First-principles data

Q: What does r²SCAN+D4 give for Ca1 O1 [No. 194] (+1.5% biaxial (0001) strain at constant perpendicular cell length)?
A: The min. optical phonon freq. at Γ (imag. as negative) is 176.1 1/cm, the direction-averaged optical dielectric constant is 3.583, the mean long-wavelength refractive index is 1.893 and the birefringence Δn (ne − no) is 0.021.
In the lab, unstrained Ca1 O1 (Fm-3m) shows an electronic permittivity of 3.27. In the lab, unstrained Ca1 O1 (cubic, Fm-3m) shows a refractive index of 1.838 (at 589 nm, 298 K).